Task: estimate the r2SCAN result for interstitial N next to interstitial N in monoclinic HfO2 (P21/c) (charge +2, at a 3-fold site of O, C1 symmetry, local vibrational mode: the 3rd highest of 4) (remark: its lab check passed, but had no case like this).
Answer: harmonic wavenumber 1076 cm-1, harmonic wavenumber (¹⁵N in place of ¹⁴N at both of the defect's N) 1049 cm-1 and harmonic wavenumber (¹⁸O in place of ¹⁶O at an O 1.35 Å from the defect's N) 1065 cm-1